First-principles data

W at the Σ11 (332)[1-10] symmetric tilt grain boundary in fcc Cu, substituting on the most compressed Cu site, one solute atom per 1.20 nm² | DFT-r2SCAN (remark: this method missed its lab check) | segregation energy from a substitutional site in bulk Cu (negative if bound) -0.06 eV
Mg at the coincidence-site interface joining Cu(001) to TiN(001), substitutional on Cu (3.0 Å from the interface plane, one solute per 0.83 nm²), 13:9 commensurate cells, misorientation 33.7°, TiN strains 1.5% and 1.5% | DFT-r2SCAN (remark: not checked against measurements; an idealized interface, with no sites tried inside the TiN) | segregation energy from a substitutional site in bulk Cu (negative if bound) -0.48 eV
Pt at the coincidence interface of Cu(111) with N-terminated WC-type TaN(0001), substituting on the most open Cu site, one solute atom per 0.66 nm², matched at 4:3 surface cells, rotated by 30°, TaN strained by -0.6% and -0.6% | DFT-r2SCAN (remark: not checked against measurements; an idealized interface, with no sites tried inside the TaN) | segregation energy from a substitutional site in bulk Cu (negative if bound) -0.01 eV
Cu(111)/bcc Ta(110) CSL heterointerface containing Nb, most compressed Cu site substituted, 0.78 nm² of interface per solute atom, supercell of 14:10 surface unit cells, rotated 10.2°, strain on Ta 3.1% and -2.7% | DFT-r2SCAN (remark: not checked against measurements; an idealized interface, with no sites tried inside the Ta) | segregation energy from a substitutional site in bulk Cu (negative if bound) -0.12 eV